Relaxed structures from a DFT study of the reaction O-SiHCl2* + H2O2 → O-SiHCl(OOH)* + HCl (co-reactant's ligand exchange; following O-H* + SiHCl3 → O-SiHCl2* + HCl; the grafted Si is bonded to one O of the surface) on α-cristobalite SiO2(101) with 4.9 single silanols per nm²

They can include metastable forms, forms that only their symmetry keeps from distorting, and reference structures, such as a clean host or a free molecule. Many lattices were held, and may come from another functional. Learned potentials proposed many of the starting structures, and made any amorphous part.

A slab (2 Cl, 16 H, 64 O and 33 Si atoms), relaxed in r2SCAN+rVV10 with the first 40 atoms held:
115
Lattice="12.8567 0 0 -2.0524 12.6918 0 0 0 25" pbc="T T F"
H 7.08 2.814 6
H 3.353 5.987 6
H -0.375 9.16 6
H 8.755 12.333 6
H 1.73 0.184 6.474
H 10.859 3.357 6.474
H 7.132 6.53 6.474
H 3.405 9.703 6.474
O 5.86 1.102 7.332
O 2.133 4.275 7.332
O 11.262 7.448 7.332
O 7.535 10.621 7.332
Si 6.589 2.542 7.355
Si 2.862 5.715 7.355
Si -0.866 8.888 7.355
Si 8.264 12.061 7.355
Si 2.254 0.294 7.843
O 9.266 0.518 7.774
Si 11.383 3.467 7.843
O 5.539 3.691 7.774
Si 7.656 6.64 7.843
O 1.812 6.864 7.774
Si 3.929 9.813 7.843
O 10.942 10.037 7.774
O 0 2.816 7.898
O 9.129 5.989 7.898
O 5.402 9.162 7.898
O 1.675 12.335 7.898
Si 5.232 0.017 8.345
O 2.383 1.84 8.29
Si 1.505 3.19 8.345
O 11.512 5.013 8.29
Si 10.634 6.363 8.345
O 7.785 8.186 8.29
Si 6.907 9.536 8.345
O 4.058 11.358 8.29
O 7.806 2.577 8.414
O 4.078 5.75 8.414
O 0.351 8.923 8.414
O 9.48 12.096 8.414
Si 9.109 1.721 8.848
Si 10.775 11.239 8.849
O 10.41 2.677 8.866
Si 5.379 4.892 8.851
O 6.68 5.849 8.866
Si 1.65 8.066 8.859
O 2.955 9.021 8.867
O -0.772 12.188 8.869
O 5.264 0.633 9.836
O 1.54 3.818 9.832
O 10.671 7.017 9.816
O 6.909 10.17 9.831
O 8.934 1.146 10.347
O 5.198 4.292 10.341
O 10.519 10.68 10.342
O 1.455 7.507 10.363
O 0.124 2.109 11.236
O 9.209 5.34 11.198
Si 4.607 0.388 11.286
Si 0.881 3.542 11.274
Si 9.998 6.753 11.252
O 5.476 8.53 11.298
Si 6.273 9.937 11.295
O 1.765 11.667 11.284
O 3.591 1.603 11.61
O -0.151 4.733 11.621
O 8.977 7.951 11.598
O 5.277 11.161 11.654
Si 9.437 1.377 11.868
Si 5.695 4.518 11.867
Si 1.937 7.684 11.904
Si 11.059 10.828 11.858
O -0.328 10.179 11.959
O 10.895 0.73 12.117
O 7.168 3.903 12.115
O 3.41 7.065 12.112
O 9.575 2.943 12.232
O 5.802 6.085 12.217
Si 8.711 4.304 12.348
O 2.036 9.239 12.335
O -1.64 12.382 12.298
O 5.766 0.424 12.417
Si 12.444 1.08 12.376
O 2.033 3.549 12.414
O 11.16 6.749 12.377
Si 4.951 7.449 12.397
O 7.459 9.957 12.394
Si 1.178 10.602 12.367
Si -0.384 5.879 12.747
O 8.371 0.641 12.83
Si 3.387 2.733 12.754
O 4.654 3.731 12.829
O 0.894 6.863 12.834
Si 8.757 9.065 12.756
O 10.043 10.045 12.843
Si 5.071 12.311 12.768
O -0.208 1.775 13.839
O 8.932 5 13.806
O 5.118 8.035 13.895
O 1.286 11.23 13.86
H 0.869 12.083 14.02
H 9.84 4.964 14.146
H 0.681 1.729 14.214
O 3.089 2.014 14.189
O -0.762 5.175 14.169
H 6.016 8.189 14.217
O 8.415 8.338 14.17
O 4.915 11.628 14.224
H 8.712 7.427 14.285
H -0.374 4.312 14.352
H 3.845 1.723 14.716
Si 4.555 11.758 15.782
Cl 5.556 0.815 16.1
Cl 3.445 10.187 16.383
H 5.766 11.852 16.601

A slab (1 Cl, 17 H, 66 O and 33 Si atoms), relaxed in r2SCAN+rVV10 with the first 40 atoms held:
117
Lattice="12.8567 0 0 -2.0524 12.6918 0 0 0 25" pbc="T T F"
H 7.08 2.814 6
H 3.353 5.987 6
H -0.375 9.16 6
H 8.755 12.333 6
H 1.73 0.184 6.474
H 10.859 3.357 6.474
H 7.132 6.53 6.474
H 3.405 9.703 6.474
O 5.86 1.102 7.332
O 2.133 4.275 7.332
O 11.262 7.448 7.332
O 7.535 10.621 7.332
Si 6.589 2.542 7.355
Si 2.862 5.715 7.355
Si -0.866 8.888 7.355
Si 8.264 12.061 7.355
Si 2.254 0.294 7.843
O 9.266 0.518 7.774
Si 11.383 3.467 7.843
O 5.539 3.691 7.774
Si 7.656 6.64 7.843
O 1.812 6.864 7.774
Si 3.929 9.813 7.843
O 10.942 10.037 7.774
O 0 2.816 7.898
O 9.129 5.989 7.898
O 5.402 9.162 7.898
O 1.675 12.335 7.898
Si 5.232 0.017 8.345
O 2.383 1.84 8.29
Si 1.505 3.19 8.345
O 11.512 5.013 8.29
Si 10.634 6.363 8.345
O 7.785 8.186 8.29
Si 6.907 9.536 8.345
O 4.058 11.358 8.29
O 7.806 2.577 8.414
O 4.078 5.75 8.414
O 0.351 8.923 8.414
O 9.48 12.096 8.414
Si 9.11 1.722 8.849
O 10.409 2.678 8.864
Si 5.378 4.891 8.853
O 6.679 5.85 8.866
Si 1.65 8.066 8.854
O 2.956 9.019 8.868
Si 10.776 11.237 8.852
O -0.773 12.188 8.867
O 5.248 0.623 9.845
O 1.536 3.845 9.815
O 10.675 7.017 9.816
O 6.909 10.173 9.83
O 5.194 4.303 10.347
O 10.533 10.664 10.342
O 8.943 1.152 10.35
O 1.448 7.503 10.356
O 0.152 2.12 11.22
O 9.193 5.35 11.193
Si 9.993 6.757 11.248
Si 4.605 0.387 11.307
Si 0.881 3.567 11.256
O 5.468 8.532 11.284
Si 6.273 9.94 11.291
O 1.759 11.667 11.31
O 3.599 1.607 11.643
O -0.175 4.742 11.595
O 8.976 7.961 11.585
O 5.279 11.158 11.661
Si 9.452 1.394 11.87
Si 5.683 4.514 11.878
Si 1.919 7.673 11.896
Si 11.063 10.831 11.863
O -0.326 10.18 11.99
O 10.913 0.767 12.124
O 7.16 3.912 12.121
O 3.397 7.058 12.109
O 9.57 2.962 12.236
O 5.795 6.087 12.234
Si 8.703 4.318 12.349
O 2.039 9.225 12.34
O -1.645 12.389 12.27
O 5.779 0.414 12.426
Si 12.471 1.099 12.37
O 2.051 3.626 12.369
O 11.147 6.749 12.382
Si 4.937 7.444 12.364
O 7.45 9.949 12.396
Si 1.182 10.6 12.391
Si -0.4 5.868 12.74
O 8.389 0.644 12.826
Si 3.356 2.756 12.762
O 4.643 3.736 12.842
O 0.879 6.856 12.829
Si 8.756 9.065 12.752
O 10.037 10.049 12.843
Si 5.092 12.315 12.774
O -0.146 1.802 13.821
O 8.926 5.025 13.802
O 5.103 8.068 13.867
O 1.275 11.29 13.851
H 0.763 1.76 14.16
O 2.949 2.097 14.19
H 9.828 4.973 14.152
O -0.764 5.145 14.154
H 6.013 8.192 14.179
O 8.394 8.322 14.155
O 4.977 11.63 14.238
H -0.402 4.263 14.307
H 8.713 7.419 14.275
H 3.506 1.396 14.553
H 1.725 10.822 14.573
H 4.05 9.029 15.036
Si 4.321 11.69 15.707
O 3.108 10.557 15.824
Cl 5.381 0.774 15.965
O 3.952 9.354 15.958
H 5.328 11.548 16.753

A slab (1 Cl, 17 H, 66 O and 33 Si atoms), relaxed in r2SCAN+rVV10 with the first 40 atoms held:
117
Lattice="12.8567 0 0 -2.0524 12.6918 0 0 0 25" pbc="T T F"
H 7.08 2.814 6
H 3.353 5.987 6
H -0.375 9.16 6
H 8.755 12.333 6
H 1.73 0.184 6.474
H 10.859 3.357 6.474
H 7.132 6.53 6.474
H 3.405 9.703 6.474
O 5.86 1.102 7.332
O 2.133 4.275 7.332
O 11.262 7.448 7.332
O 7.535 10.621 7.332
Si 6.589 2.542 7.355
Si 2.862 5.715 7.355
Si -0.866 8.888 7.355
Si 8.264 12.061 7.355
Si 2.254 0.294 7.843
O 9.266 0.518 7.774
Si 11.383 3.467 7.843
O 5.539 3.691 7.774
Si 7.656 6.64 7.843
O 1.812 6.864 7.774
Si 3.929 9.813 7.843
O 10.942 10.037 7.774
O 0 2.816 7.898
O 9.129 5.989 7.898
O 5.402 9.162 7.898
O 1.675 12.335 7.898
Si 5.232 0.017 8.345
O 2.383 1.84 8.29
Si 1.505 3.19 8.345
O 11.512 5.013 8.29
Si 10.634 6.363 8.345
O 7.785 8.186 8.29
Si 6.907 9.536 8.345
O 4.058 11.358 8.29
O 7.806 2.577 8.414
O 4.078 5.75 8.414
O 0.351 8.923 8.414
O 9.48 12.096 8.414
Si 9.11 1.723 8.845
Si 5.378 4.889 8.85
O 10.409 2.68 8.863
O 6.676 5.851 8.865
Si 1.651 8.064 8.855
O 2.955 9.021 8.867
Si 10.777 11.238 8.853
O -0.773 12.189 8.867
O 5.261 0.639 9.834
O 1.538 3.844 9.818
O 10.673 7.023 9.814
O 6.876 10.165 9.839
O 8.948 1.147 10.343
O 5.195 4.27 10.331
O 10.538 10.673 10.347
O 1.47 7.481 10.353
O 0.131 2.149 11.231
O 9.156 5.395 11.193
Si 9.981 6.787 11.245
Si 4.597 0.413 11.285
Si 0.879 3.586 11.263
Si 6.257 9.978 11.318
O 1.749 11.697 11.285
O 5.439 8.579 11.371
O 3.582 1.632 11.596
O -0.163 4.775 11.596
O 8.981 8.008 11.573
O 5.281 11.207 11.703
Si 9.452 1.425 11.857
Si 5.684 4.503 11.857
Si 1.924 7.687 11.896
Si 11.065 10.856 11.869
O -0.323 10.213 12.008
O 10.902 0.781 12.132
O 7.16 3.904 12.118
O 9.593 3 12.18
O 5.799 6.084 12.158
O 3.393 7.065 12.163
Si 8.698 4.334 12.335
O 2.044 9.25 12.276
O -1.648 12.417 12.267
O 5.755 0.464 12.416
Si 12.458 1.121 12.376
O 2.043 3.631 12.387
O 11.131 6.765 12.382
Si 4.943 7.427 12.397
O 7.454 9.992 12.404
Si 1.197 10.623 12.373
Si 3.357 2.754 12.745
Si -0.405 5.899 12.74
Si 8.756 9.1 12.749
O 8.369 0.725 12.82
O 4.636 3.746 12.831
O 0.864 6.898 12.832
Si 5.076 12.392 12.792
O 10.041 10.077 12.854
O -0.163 1.815 13.832
O 8.925 5.015 13.8
O 1.336 11.292 13.843
O 5.171 7.913 13.943
H 9.828 4.96 14.147
O 8.381 8.342 14.142
H 0.742 1.768 14.175
O 2.999 2.038 14.162
O -0.769 5.176 14.153
H 6.096 8.011 14.218
H -0.389 4.305 14.32
H 8.771 7.472 14.294
O 4.943 11.829 14.293
H 3.415 1.189 14.356
H 1.878 10.78 14.474
O 3.388 9.966 15.095
H 3.912 8.181 15.322
Si 4.748 10.824 15.528
H 5.9 9.947 15.738
O 3.398 8.76 15.925
Cl 4.403 11.888 17.218

A slab (1 Cl, 17 H, 66 O and 33 Si atoms), relaxed in r2SCAN+rVV10 with the first 40 atoms held:
117
Lattice="12.8567 0 0 -2.0524 12.6918 0 0 0 25" pbc="T T F"
H 7.08 2.814 6
H 3.353 5.987 6
H -0.375 9.16 6
H 8.755 12.333 6
H 1.73 0.184 6.474
H 10.859 3.357 6.474
H 7.132 6.53 6.474
H 3.405 9.703 6.474
O 5.86 1.102 7.332
O 2.133 4.275 7.332
O 11.262 7.448 7.332
O 7.535 10.621 7.332
Si 6.589 2.542 7.355
Si 2.862 5.715 7.355
Si -0.866 8.888 7.355
Si 8.264 12.061 7.355
Si 2.254 0.294 7.843
O 9.266 0.518 7.774
Si 11.383 3.467 7.843
O 5.539 3.691 7.774
Si 7.656 6.64 7.843
O 1.812 6.864 7.774
Si 3.929 9.813 7.843
O 10.942 10.037 7.774
O 0 2.816 7.898
O 9.129 5.989 7.898
O 5.402 9.162 7.898
O 1.675 12.335 7.898
Si 5.232 0.017 8.345
O 2.383 1.84 8.29
Si 1.505 3.19 8.345
O 11.512 5.013 8.29
Si 10.634 6.363 8.345
O 7.785 8.186 8.29
Si 6.907 9.536 8.345
O 4.058 11.358 8.29
O 7.806 2.577 8.414
O 4.078 5.75 8.414
O 0.351 8.923 8.414
O 9.48 12.096 8.414
Si 9.108 1.722 8.852
O 10.41 2.676 8.865
Si 5.377 4.891 8.857
O 6.679 5.849 8.865
Si 1.645 8.064 8.851
O 2.955 9.014 8.87
Si 10.78 11.238 8.851
O -0.772 12.192 8.868
O 5.267 0.645 9.829
O 1.553 3.841 9.818
O 10.683 7.02 9.814
O 6.89 10.14 9.849
O 1.382 7.494 10.337
O 10.572 10.667 10.347
O 8.944 1.159 10.359
O 5.197 4.305 10.352
O 0.173 2.107 11.209
O 9.23 5.329 11.185
Si 4.642 0.376 11.286
Si 0.908 3.549 11.261
Si 10.027 6.737 11.252
Si 6.318 9.91 11.344
O 1.856 11.625 11.286
O 5.524 8.507 11.414
O 3.586 1.548 11.631
O -0.15 4.714 11.614
O 9.007 7.931 11.619
O 5.327 11.129 11.742
Si 9.472 1.391 11.875
Si 5.689 4.497 11.887
O 3.406 6.958 11.912
Si 1.94 7.619 11.851
Si -1.728 10.841 11.859
O -0.254 10.206 11.994
O 10.935 0.757 12.106
O 7.177 3.9 12.1
O 9.588 2.954 12.26
Si 8.714 4.31 12.342
O 5.786 6.052 12.296
O 2.09 9.167 12.306
O -1.604 12.397 12.277
O 5.827 0.452 12.384
Si 12.49 1.095 12.361
O 2.074 3.583 12.382
O 11.188 6.732 12.376
Si 4.883 7.393 12.413
O 7.544 9.943 12.401
Si 1.277 10.56 12.364
Si 3.377 2.699 12.754
O 4.668 3.667 12.833
Si -0.366 5.85 12.751
O 0.922 6.825 12.831
Si 8.846 9.062 12.764
O 10.122 10.047 12.846
Si 5.108 12.335 12.794
O 8.431 0.633 12.852
O -0.146 1.802 13.815
O 8.918 5.047 13.787
O 1.428 11.258 13.83
O 4.761 7.913 13.925
H 9.817 5.001 14.148
H 0.761 1.766 14.157
O 3.004 2 14.18
O -0.74 5.142 14.169
H 8.656 7.351 14.182
O 8.652 8.319 14.21
H -0.39 4.256 14.324
H 5.401 8.521 14.335
O 4.846 11.769 14.286
H 3.409 1.145 14.367
H 1.885 10.768 14.522
O 6.279 9.831 15.108
H 7.763 8.891 15.696
Si 5.365 11.103 15.652
O 7.01 9.233 16.228
H 6.135 11.996 16.517
Cl 3.725 10.431 16.66

A slab (1 Cl, 17 H, 66 O and 33 Si atoms), relaxed in r2SCAN+rVV10 with the first 40 atoms held:
117
Lattice="12.8567 0 0 -2.0524 12.6918 0 0 0 25" pbc="T T F"
H 7.08 2.814 6
H 3.353 5.987 6
H -0.375 9.16 6
H 8.755 12.333 6
H 1.73 0.184 6.474
H 10.859 3.357 6.474
H 7.132 6.53 6.474
H 3.405 9.703 6.474
O 5.86 1.102 7.332
O 2.133 4.275 7.332
O 11.262 7.448 7.332
O 7.535 10.621 7.332
Si 6.589 2.542 7.355
Si 2.862 5.715 7.355
Si -0.866 8.888 7.355
Si 8.264 12.061 7.355
Si 2.254 0.294 7.843
O 9.266 0.518 7.774
Si 11.383 3.467 7.843
O 5.539 3.691 7.774
Si 7.656 6.64 7.843
O 1.812 6.864 7.774
Si 3.929 9.813 7.843
O 10.942 10.037 7.774
O 0 2.816 7.898
O 9.129 5.989 7.898
O 5.402 9.162 7.898
O 1.675 12.335 7.898
Si 5.232 0.017 8.345
O 2.383 1.84 8.29
Si 1.505 3.19 8.345
O 11.512 5.013 8.29
Si 10.634 6.363 8.345
O 7.785 8.186 8.29
Si 6.907 9.536 8.345
O 4.058 11.358 8.29
O 7.806 2.577 8.414
O 4.078 5.75 8.414
O 0.351 8.923 8.414
O 9.48 12.096 8.414
Si 9.11 1.721 8.848
O 10.409 2.679 8.865
Si 5.379 4.891 8.853
O 6.679 5.851 8.866
Si 1.65 8.067 8.854
O 2.956 9.02 8.868
Si 10.776 11.237 8.851
O -0.773 12.188 8.868
O 5.25 0.623 9.845
O 1.534 3.843 9.817
O 10.67 7.017 9.817
O 6.909 10.177 9.828
O 8.947 1.141 10.346
O 5.198 4.3 10.346
O 10.534 10.659 10.339
O 1.452 7.504 10.357
O 0.14 2.131 11.23
O 9.192 5.357 11.204
Si 4.604 0.391 11.306
Si 0.879 3.572 11.261
Si 9.992 6.764 11.253
O 5.473 8.535 11.282
Si 6.272 9.946 11.288
O 1.756 11.674 11.31
O 3.602 1.614 11.639
O -0.168 4.755 11.602
O 8.977 7.969 11.593
O 5.273 11.16 11.658
Si 9.455 1.387 11.864
Si 5.688 4.514 11.877
Si 1.926 7.68 11.895
Si 11.068 10.832 11.858
O -0.323 10.177 11.986
O 10.914 0.757 12.127
O 7.163 3.909 12.124
O 3.403 7.063 12.111
O 9.575 2.957 12.215
O 5.801 6.088 12.225
O 2.047 9.232 12.335
O -1.636 12.391 12.253
O 5.776 0.416 12.428
Si 12.471 1.096 12.372
O 2.05 3.626 12.374
Si 8.707 4.311 12.35
O 11.149 6.76 12.384
Si 4.945 7.446 12.361
O 7.451 9.963 12.391
Si 1.183 10.603 12.39
Si -0.396 5.884 12.743
O 8.388 0.646 12.823
Si 3.36 2.76 12.763
O 4.644 3.742 12.841
O 0.885 6.869 12.833
Si 8.756 9.081 12.752
O 10.041 10.058 12.844
Si 5.09 12.317 12.772
O -0.145 1.777 13.832
O 8.935 4.994 13.812
O 5.117 8.065 13.865
O 1.268 11.289 13.851
H 0.764 1.734 14.167
O 2.961 2.097 14.191
H 9.842 4.95 14.152
O -0.766 5.176 14.162
H 6.029 8.19 14.173
O 8.379 8.355 14.16
O 4.98 11.632 14.236
H 8.749 7.481 14.33
H -0.349 4.331 14.366
H 3.524 1.399 14.551
H 1.725 10.823 14.571
H 4.056 9.023 15.027
Si 4.323 11.683 15.706
O 3.11 10.549 15.816
Cl 5.38 0.765 15.972
O 3.947 9.343 15.951
H 5.329 11.534 16.751

A slab (1 Cl, 17 H, 66 O and 33 Si atoms), relaxed in r2SCAN+rVV10 with the first 40 atoms held:
117
Lattice="12.8567 0 0 -2.0524 12.6918 0 0 0 25" pbc="T T F"
H 7.08 2.814 6
H 3.353 5.987 6
H -0.375 9.16 6
H 8.755 12.333 6
H 1.73 0.184 6.474
H 10.859 3.357 6.474
H 7.132 6.53 6.474
H 3.405 9.703 6.474
O 5.86 1.102 7.332
O 2.133 4.275 7.332
O 11.262 7.448 7.332
O 7.535 10.621 7.332
Si 6.589 2.542 7.355
Si 2.862 5.715 7.355
Si -0.866 8.888 7.355
Si 8.264 12.061 7.355
Si 2.254 0.294 7.843
O 9.266 0.518 7.774
Si 11.383 3.467 7.843
O 5.539 3.691 7.774
Si 7.656 6.64 7.843
O 1.812 6.864 7.774
Si 3.929 9.813 7.843
O 10.942 10.037 7.774
O 0 2.816 7.898
O 9.129 5.989 7.898
O 5.402 9.162 7.898
O 1.675 12.335 7.898
Si 5.232 0.017 8.345
O 2.383 1.84 8.29
Si 1.505 3.19 8.345
O 11.512 5.013 8.29
Si 10.634 6.363 8.345
O 7.785 8.186 8.29
Si 6.907 9.536 8.345
O 4.058 11.358 8.29
O 7.806 2.577 8.414
O 4.078 5.75 8.414
O 0.351 8.923 8.414
O 9.48 12.096 8.414
Si 9.11 1.723 8.845
O 10.409 2.68 8.864
Si 5.378 4.889 8.85
O 6.676 5.851 8.866
Si 1.65 8.064 8.855
O 2.955 9.019 8.868
Si 10.778 11.238 8.853
O -0.772 12.19 8.867
O 5.267 0.646 9.829
O 1.542 3.845 9.817
O 10.688 7.021 9.812
O 6.859 10.153 9.85
O 8.951 1.148 10.344
O 5.196 4.268 10.331
O 1.455 7.482 10.35
O 10.544 10.675 10.348
O 0.144 2.143 11.227
O 9.154 5.397 11.18
Si 9.987 6.784 11.237
Si 4.608 0.411 11.28
Si 0.885 3.583 11.261
Si 6.271 9.967 11.346
O 1.781 11.683 11.279
O 5.446 8.574 11.416
O 8.995 8.013 11.549
O 3.578 1.617 11.594
O -0.161 4.766 11.596
O 5.302 11.195 11.768
Si 9.463 1.431 11.854
Si 5.687 4.494 11.858
Si 1.922 7.674 11.89
Si 11.079 10.855 11.867
O -0.305 10.219 12
O 10.912 0.784 12.128
O 7.165 3.898 12.115
O 3.386 7.035 12.131
O 9.605 3.007 12.172
O 5.798 6.073 12.167
Si 8.702 4.337 12.325
O 2.054 9.234 12.281
O -1.639 12.415 12.27
O 5.771 0.479 12.402
Si 12.468 1.119 12.374
O 2.051 3.627 12.384
O 11.13 6.755 12.381
Si 4.927 7.407 12.412
O 7.481 9.975 12.417
Si 1.216 10.614 12.366
Si 3.359 2.743 12.74
Si -0.406 5.89 12.74
O 8.385 0.738 12.828
O 4.643 3.726 12.829
O 0.863 6.889 12.832
Si 8.786 9.082 12.751
Si 5.086 12.414 12.813
O 10.064 10.07 12.853
O -0.155 1.816 13.83
O 8.931 5.023 13.788
O 1.358 11.284 13.838
O 5.085 7.853 13.974
H 9.836 4.967 14.132
O 8.467 8.292 14.135
H 0.754 1.778 14.166
O 2.997 2.02 14.155
O -0.77 5.165 14.153
H 8.778 7.38 14.208
H 3.378 1.149 14.32
H -0.394 4.292 14.315
H 5.978 8.066 14.285
O 4.911 11.938 14.344
H 1.933 10.782 14.447
O 3.45 10.011 15.09
H 3.881 8.216 15.341
Si 4.687 10.993 15.617
O 3.36 8.814 15.921
Cl 6.371 9.948 16.057
H 4.305 11.768 16.799
